Calculated properties

HSE06 with spin-orbit coupling predicts that Ag2Ga2HgTe5 (Cm) has a Rashba parameter at the conduction band minimum (HSE06) of 0.75 eV Å, a HSE06 single-axis weight of the spin polarisation at the bottom of the conduction band of 87 %, an overall single-axis fraction of the CBM spin texture (HSE06) of 87 %, a HSE06 VBM valley splitting of 0.000 meV and a difference between the minimum direct gap and the fundamental gap (HSE06+SOC) of 0.00 eV. HSE06 with spin-orbit coupling gives CH3NH3SnI3 (R3m) a Rashba parameter at the conduction band minimum (HSE06) of 0.43 eV Å, a HSE06 valence-band-edge Rashba constant of 0.46 eV Å, an overall single-axis fraction of the CBM spin texture (HSE06) of 50 %, a difference between the minimum direct gap and the fundamental gap (HSE06+SOC) of 0.00 eV, a HSE06-calculated overall uniaxial share of spin polarisation at the valence band edge of 50 % and a HSE06 VBM valley splitting of 0.000 meV. HSE06 with spin-orbit coupling predicts that Bi2I5LaTe2 (Pm) has a Rashba parameter at the conduction band minimum (HSE06) of 2.73 eV Å, a HSE06 single-axis weight of the spin polarisation at the bottom of the conduction band of 51 %, an overall single-axis fraction of the CBM spin texture (HSE06) of 50 %, a HSE06 VBM valley splitting of 0.000 meV and a difference between the minimum direct gap and the fundamental gap (HSE06+SOC) of 0.03 eV. HSE06 with spin-orbit coupling gives beta-O3PbTe a Rashba parameter at the conduction band minimum (HSE06) of 0.66 eV Å, a HSE06 single-axis weight of the spin polarisation at the bottom of the conduction band of 42 %, an overall single-axis fraction of the CBM spin texture (HSE06) of 41 %, a HSE06 VBM valley splitting of 0.000 meV and a difference between the minimum direct gap and the fundamental gap (HSE06+SOC) of 0.33 eV.